Simulation summary

Calculations on PtPdSi in #216 (uniaxial [001] strain of +1.5%) with PBE yield a ρ_calc of 11.61 g/cc, an average nearest-neighbor distance ⟨dNN⟩ of 2.483 Å, a shortest Pd–neighbor distance in the first coordination shell of 2.483 Å, a longest center-to-vertex distance in the Pd coordination polyhedron of 2.483 Å and a mean ε_trans of -0.878 %. With PBE, we obtain for indium oxide in #62 a ρ_calc of 7.232 g/cc, an average nearest-neighbor distance ⟨dNN⟩ of 2.139 Å, an a-axis lattice constant of 5.862 Å, a cell parameter along the b axis of 3.248 Å, a unit cell dimension c of 13.39 Å and a minimum distance from In to any other atom of 2.115 Å. As measured, In2O3 (cubic, Ia-3) has a density of 7.18 g/cm³ (298 K).